Formula	Symmetry	System	Functional	Remark	Result
decomposition of adsorbed Ni(CH3)Cl to adsorbed NiCl and adsorbed CH3 on Al/Ni-terminated NiAl(110)	-	-	harmonic transition-state theory on r2SCAN+rVV10//rev-vdW-DF2	the same calculation in rev-vdW-DF2 missed its lab check on barriers	log10 of the forward rate coefficient in s⁻¹ at 200 °C 6.2; log10 of the forward rate coefficient in s⁻¹ at 300 °C 7.3; log10 of the forward rate coefficient in s⁻¹ at 400 °C 8.0; common logarithm of the rate constant of the back reaction in s⁻¹ per site, at 300 °C and unit coverages 10.7
monoclinic HfO2	P21/c	Al on Hf's site next to N on O's site, charge -1, spin 1/2, on the O site with 3 Hf at a mean 2.08 Å, about C1 symmetry, nucleus: O with 4 Hf at 2.12 to 2.27 Å, 3.03 Å from the atom with the most spin	HSE06	this charge is never the stable one	oxygen-17 hyperfine interaction tensor eigenvalue closest to zero -2.92 MHz; principal component of A(¹⁷O) with the second-largest magnitude -2.96 MHz; ¹⁷O principal hyperfine coupling constant (largest in magnitude) -9.30 MHz; core spin-polarisation contribution to A_iso(¹⁷O) 1.47 MHz
interstitial hydrogen close to the interface of a-HfO2 on 1L MoS2	-	0.2 Å into the amorphous HfO2 from interface 1, bonded to 1 O at charge +1, bonded to 1 Hf at charge -1, Fermi level at the VBM of monolayer MoS2, against H2 molecules	HISS	one site in one model; not checked against measurements	E^f (q = +1) -2.77 eV; E^f (q = -1) 3.05 eV
amorphous InGaZnO4 (cooled at 3 K/ps)	-	O atom (bonded to 2 In, 1 Ga and 1 Zn; 3.57 Å from the defect) at interstitial H (charge -1; as a hydroxyl; nearest metals Ga at 2.6 Å, Ga at 2.6 Å, Zn at 3.1 Å, Zn at 3.1 Å and Zn at 3.2 Å)	LAK on r2SCAN geometries	such values missed their lab check; a learned potential made the glass; metals trap two of the electrons, and in HSE06 such forms are almost never as stable as charge +1; includes a lasting rearrangement of the glass	nuclear quadrupole coupling constant C_Q of ¹⁷O 2.14 MHz
single copper adatom on Mo(110) whose surface layer is a quarter Ag	-	-	transition-state theory on PBEsol with r2SCAN+rVV10's prefactor	not checked against measurements; the added element's arrangement is assumed	site-to-site jump frequency per path along the easiest direction at 25 °C 92 s⁻¹; site-to-site jump frequency per path along the easiest direction at 100 °C 11000 s⁻¹; site-to-site jump frequency per path along the easiest direction at 250 °C 2.6e+06 s⁻¹; site-to-site jump frequency per path along the easiest direction at 400 °C 5.5e+07 s⁻¹
TiN(111), with a full layer of F in the places of the next N	-	surface Ti atom (bonded to 6 N; 3.6 Å below the surface's top heavy atom; one of 12 alike)	PBEsol ΔSCF on r2SCAN+rVV10 geometries	its lab check passed, but had no case like this; an idealized termination	Ti 2p3/2 chemical shift referenced to the substrate's own Ti 2p3/2 line -0.04 eV
gaseous FeI2(CO)3	-	name: tricarbonyldiiodoiron	ωB97M-V//ωB97X-D3(BJ)	not checked against measurements; a ground state's spin is unsure	vertical IE 8.57 eV; adiabatic electron affinity 3.16 eV
the reaction Ru(cyclo[C(CHCH3)CHCHCHCHCH])(CH2CHCHCH2)* → Ru(CH2CHCHCH2)* + cyclo[C(CHCH3)CHCHCHCHCH]* on Ru(10-11)	-	-	harmonic transition-state theory on RPBE//rev-vdW-DF2	no saddle, and the path may rise further	common logarithm of the rate constant of the back reaction in s⁻¹ per site, at 300 °C and unit coverages 6.8
dissociation of adsorbed SiIOC(CH3)(CHC(CH3)(O)) into adsorbed acetylacetonate (acac) and adsorbed SiI on the Co/Si-terminated (100) surface of CoSi	-	acac: acetylacetonate	optB88-vdW//rev-vdW-DF2	not checked against measurements; close to its periodic image, so may depend on the cell's size	reaction energy relative to isolated adsorbed species, without coadsorbate interactions 0.26 eV
amorphous Ga2O3	-	O atom (bonded to 3 Ga; 2.95 Å from the defect) at interstitial H (charge -1; as H on metal; nearest metals Ga at 1.5 Å, Ga at 3.0 Å, Ga at 3.1 Å, Ga at 3.1 Å and Ga at 3.2 Å)	r²SCAN	not checked against measurements; a learned potential made the glass; usually not the lowest form at this charge; without the cell's charged background, about 0.2 eV higher per unit of positive charge; with the core hole its sign may differ	initial-state O 1s binding energy relative to the average for oxygen in the defect-free film -0.17 eV; ΔE_B(O 1s, initial state) with respect to the same site in the defect-free cell -0.22 eV
hexagonal Re	P63/mmc, No. 194	Mo impurity	PBEsol on r2SCAN geometries	the same calculation in r2SCAN missed its lab check on differences between solutes	equilibrium activation enthalpy of vacancy-assisted diffusion, with its most stable site as the zero of energy 5.10 eV
Hf-substituted perovskite SrTiO3 (1 Hf on Ti sites per 4 formula units)	-	(111) film at 0% biaxial strain, space group P1, pseudocubic axes a ≤ b ≤ c, single domain at 0 K and fixed strain	LDA	the same calculation in r2SCAN+rVV10 missed its lab check; for one orientation of the dopants; the cell is polar, so this may be a frozen ferroelectric's response; r2SCAN+rVV10 missed a lab check of how strain shifts anatase's soft mode; omits the quantum motion that keeps real SrTiO3 non-polar	field-induced polarization perpendicular to the film at 1 MV/cm, for the softer field polarity 15.46 μC cm⁻²; energy density ∫E dP on charging to 1 MV/cm in the softer of the two out-of-plane directions 5.19 J/cm³
an isolated pair of neutral V and W atoms	-	lowest electronic state found, relative to the separate atoms	scalar-relativistic ωB97M-V	not checked against measurements; lacks spin-orbit coupling, which matters here	E_int at R = 1.6 Å 1.417 eV; E_int at R = 1.8 Å -1.273 eV; E_int at R = 2 Å -1.770 eV
ZrCp(NMe2)3 adsorbed on dried amorphous SiO2, with strained, exposed Si and 1.4 free OH per nm²	-	associative (non-dissociative) adsorption at 0.69 nm⁻²	r2SCAN+rVV10	partly dissociated, with a bond stretched by over 18%; one small patch, and a learned potential made the glass; the surface is metastable, as it has a lower form; at best metastable, as a reacted form is lower in r2SCAN+rVV10	surface deformation energy 3.63 eV; energy cost of distorting the adsorbate from its free geometry to its adsorbed geometry 2.54 eV; interaction energy of adsorbate and substrate frozen in their adsorbed geometries -9.64 eV; dispersion component of the adsorption energy from the nonlocal correlation functional -0.78 eV
H_i in a-In-Zn-O (In:Zn = 1:1)	-	162-atom cell, configuration 7, Fermi energy at the conduction band edge, ½H2 reference	HSE06	a learned potential made the glass; not checked against measurements; includes a lasting rearrangement of the glass	formation energy at the energetically preferred site for a hydroxyl beside a pair of trapped electrons, net charge -1 0.47 eV
amorphous oxide of Ga and Zn in the atomic ratio 2:1	-	O atom (neighbours Ga at 1.84 Å (which has 3 O), Ga at 1.88 Å (4 O), Zn at 1.97 Å (4 O); 2.86 Å from the defect) at an O vacancy holding one H (charge 0; as H on metal; the missing O was bonded to 3 Ga; nearest metals Ga at 1.7 Å, Ga at 1.9 Å, Ga at 2.2 Å, Zn at 3.1 Å and Ga at 3.1 Å)	LAK on r2SCAN geometries	a learned potential made the glass; this form is never the stable one in HSE06	l = 0 component of the spin population in the atom's PAW augmentation sphere 0.007 electrons; p-projected spin density integrated over the atomic PAW sphere 0.068 electrons
amorphous Ta2O5 with 4.7 OH/nm²	-	reaction O-[C5H13O2Si]* + HfCl4 → O-HfCl3* + [C5H13O2Si]Cl at a full inhibitor layer of trimethoxy(propyl)silane (bound by Si(nPr)(OMe)3 + H* → SiC5H13O2* + CH4O; 1.6 per nm²), less one molecule per cell,, surface cell area 1.27 nm², p = 10 Pa	transition-state theory on rev-vdW-DF2//r2SCAN+rVV10	not checked against measurements; one patch of a glass that a learned potential made; the slab has a lower form; with estimated vibrations	log10 of the net rate per site in s⁻¹ at 150 °C, ignoring competing reactions -16.7; log10 of the net rate per site in s⁻¹ at 250 °C, ignoring competing reactions -11.3; log10 of the net rate per site in s⁻¹ at 350 °C, ignoring competing reactions -9.5
4H-SiC	P63mc	interstitial Co, 4H polytype, charge 0, spin 1/2, about Cs symmetry, nucleus: Co with 4 C at 1.94 to 2.03 Å and 6 Si at 2.20 to 2.32 Å, part of the defect and with the most spin	PBEsol on HSE06 geometries	this charge is never the stable one	Voronoi atomic spin population ρ 0.553 electrons
single Si adatom on uncoated GaN(10-10)	-	-	transition-state theory on rev-vdW-DF2 with r2SCAN+rVV10's prefactor	the same calculation in r2SCAN+rVV10 missed its lab check on barriers; the adatom is metastable, as it's lower once it enters or rearranges the surface; the prefactor is assumed, and may be tenfold off	site-to-site jump frequency per path along the easiest direction at 25 °C 430000 s⁻¹; site-to-site jump frequency per path along the easiest direction at 100 °C 1e+07 s⁻¹; site-to-site jump frequency per path along the easiest direction at 250 °C 3.9e+08 s⁻¹; site-to-site jump frequency per path along the easiest direction at 400 °C 2.9e+09 s⁻¹
a-InGaZnO (In:Ga:Zn = 1:4:1)	-	In atom (bonded to 5 O and 1 H; to 6 O without the defect; 1.99 Å from the defect) at interstitial H (charge -1; as H on metal; nearest metals In at 1.9 Å, In at 2.0 Å, Zn at 2.8 Å, In at 2.9 Å and Ga at 3.2 Å)	LAK on r2SCAN geometries	such values missed their lab check, which had only other elements; a learned potential made the glass; usually not the lowest form at this charge	indium-115 quadrupolar coupling C_Q 172 MHz
antipolar Pbca phase of HfO2 with 6.25% cation-site Ta and 3.12% anion-site N substitution	-	relaxed lattice parameters and positions (zero stress), one Hf30Ta2O62N2 SQS, no configurational averaging	r2SCAN+rVV10	-	effective coordination number of oxygen 3.4; average first-shell bond length of O 2.129 Å
gaseous HfF4(thf)	-	name: tetrafluoro(tetrahydrofuran)hafnium	binary-encounter-Bethe (BEB) theory on Hartree-Fock orbitals with an ωB97M-V threshold	not checked against measurements; Hartree-Fock's electronic state may differ from DFT's	total ionisation cross section σ_ion for 12 eV electrons 0.0603 Å²; total ionisation cross section σ_ion for 15 eV electrons 0.420 Å²; total ionisation cross section σ_ion for 20 eV electrons 2.76 Å²; total ionisation cross section σ_ion for 30 eV electrons 8.20 Å²; total ionisation cross section σ_ion for 50 eV electrons 13.9 Å²; total ionisation cross section σ_ion for 70 eV electrons 16.1 Å²
W(110) (clean surface)	-	reaction Ru(tmm)(CO)3 → C7H5O3Ru* + H* (by C-H scission; Ru(tmm)(CO)3 = tricarbonyl(trimethylenemethane)ruthenium) at a full inhibitor layer of acetylacetone (enol) (bound by Hacac → C5H7O2* + ½ H2; 2.7 per nm²), surface cell area 1.48 nm², p = 10 Pa	transition-state theory on optB88-vdW//r2SCAN+rVV10	not checked against measurements; assumes that the H is carried off; from a constrained structure, not a true saddle; the top may be a constrained point on the way into the layer; with estimated vibrations	log10 of the net rate per site in s⁻¹ at 150 °C, ignoring competing reactions -28.8; log10 of the net rate per site in s⁻¹ at 250 °C, ignoring competing reactions -24.0; log10 of the net rate per site in s⁻¹ at 350 °C, ignoring competing reactions -20.8
pristine (0001) facet of α-phase Al2O3	-	C atom (in CH3Al; bonded to 3 H and Al) of reacted AlHMe2 (split into CH3Al (on O), H (on Al) and CH3 (on Al)), adsorbate coverage of 0.73 per nm²	r2SCAN ΔSCF on r2SCAN+rVV10 geometries	its lab check passed, but had no case like this; other products may be lower	C 1s binding energy (referenced to the vacuum level of the adsorbate-free surface, calibrated to one measured line) 288.08 eV